First-principles data

We ran HSE06 ΔSCF on r2SCAN+rVV10 geometries on a Hf atom (in C8H12HfNO2; bonded to N, 2 O and 5 C, and to O of the surface) of the adsorbed product of the step O-Hf(C5H5)(NMe2)2* + HCOOH → O-Hf(C5H5)(NMe2)(O2CH)* + HNMe2 (earlier: HfCp(NMe2)3 binds at O-H and loses NMe2 as HNMe2) on α-cristobalite SiO2(101) with 4.9 single silanols per nm² (coverage 0.61 per nm²) (remark: its lab check passed, but had no case like this; its calibration, in a metal, may not carry over; the product may have lower forms; less sure for a transition metal in a compound) and found that its hafnium 4f7/2 ionisation energy referred to the adsorbate-free surface's vacuum level after calibration against a single measured line is 21.62 eV.